DFT results

Crystal, Space group, Theory, Remark, Result
K3 Nb2 O8 Y1, P-3m1, GGA-PBEsol, -, bulk modulus B0 42 GPa
In5 Sn1, C2, MACE-MPA-0 (machine-learned potential), without LO-TO splitting, top zone-centre optical mode 96 cm-1
Ge4 O9 Zn1, C2, HISS, -, average electron effective mass 0.35 m0
Au1 B4 Ba2 Ir2 Rh1, C222, HSE, without LO-TO splitting, top zone-centre optical mode 660 cm-1